Task: estimate the HSE06 result for the (010) CuGa2AsSe2 surface (Cmc21) (6.8 Å thin film).
Answer: surface energy 0.25 J/m2